r²SCAN predicts that neutral V_{W} in CrMo2WN4 [P-6m2] (32 atoms/cell) has a density of states within about 0.4 eV of the Fermi energy of 0.492 states/eV per atom. r²SCAN gives Pt2Ta2ZrSe10 [P-3m1] a density of states within about 0.4 eV of the Fermi energy of 0.276 states/eV per atom. HISS gives Mg_{Sc} in NiTiSc [P-62m] (1 out of 9) a density of states within about 0.4 eV of the Fermi energy of 0.470 states/eV per atom. LDA predicts that Pd_{Au} in Zn3Au2 [P-3m1] (1 out of 18) has a density of states within about 0.4 eV of the Fermi energy of 0.337 states/eV per atom. r2SCAN+rVV10 predicts that Mn_{Ta} in AuTaHf2 [P4/mmm] (1 out of 8) has a density of states within about 0.4 eV of the Fermi energy of 0.876 states/eV per atom. r²SCAN gives a neutral Pd-on-Sb antisite (site 2 of 2) in Pd12GaSb3 [P4/mmm] (32-atom cell) a density of states within about 0.4 eV of the Fermi energy of 0.540 states/eV per atom. GGA-PBEsol gives AlRhIrMg [F-43m] (remark: doubtful) a density of states within about 0.4 eV of the Fermi energy of 0.362 states/eV per atom. GGA-PBEsol predicts that Mg_{In} in In3Ti5 [P6_3/mcm] (1 out of 12) has a density of states within about 0.4 eV of the Fermi energy of 1.261 states/eV per atom. r²SCAN predicts that Ir_{Ni} in hexagonal close-packed Ni (1 out of 36) has a density of states within about 0.4 eV of the Fermi energy of 1.371 states/eV per atom, a spin polarization near the Fermi level of -76.53 % and a maximum spin magnetic moment on a single atom of 0.815 Bohr magnetons. r2SCAN+SOC predicts that Se_{S} (next to 2 Nb and 1 W) in a sheet of SnWNbS6 (1 out of 30) has a density of states within about 0.4 eV of the Fermi energy of 0.286 states/eV per atom. HSE06 gives AgRaLiAs2 [I-4m2] (remark: doubtful: the average over energy may be far from the value at the Fermi level itself, and can even change the other way) a density of states within about 0.4 eV of the Fermi energy of 0.089 states/eV per atom. LDA gives neutral Mg_{Ni} in Cu2NiMg4 [R-3m] (28 atoms/cell) a density of states within about 0.4 eV of the Fermi energy of 0.342 states/eV per atom. GGA-PBEsol predicts that Al2Ti5C3 [R-3m] has a density of states within about 0.4 eV of the Fermi energy of 0.347 states/eV per atom. HSE06 gives Ga substituting for Au in In2Au2Sn [P-3m1] (1 in 12) a density of states within about 0.4 eV of the Fermi energy of 0.369 states/eV per atom. HISS predicts that CuAg2SiS4 [I-4] (remark: doubtful: the average over energy may be far from the value at the Fermi level itself, and can even change the other way) has a density of states within about 0.4 eV of the Fermi energy of 0.496 states/eV per atom. r²SCAN predicts that In4MnMgS8 [R3m] (remark: not the ground state) has a density of states within about 0.4 eV of the Fermi energy of 0.059 states/eV per atom, a spin polarization near the Fermi level of 95.32 % and a maximum spin magnetic moment on a single atom of 4.371 Bohr magnetons.